Computed values

At the r2SCAN level, Y2W2O7(TeO3)2 (P-1, no. 2) shows a hole mass (at 21° from [1−10]) of 3.2 m_e, a hole mass (at 8° from [110]) of 4.3 m_e and a hole mass (at 16° from c) of 5.3 m_e.